Simulation summary

Task: estimate the DFT-HSE06 result for AlF₆Y (space group Fm-3m, cubic) (-1.5% isotropic strain within the (001) plane).
Answer: calculated band gap 9.6 eV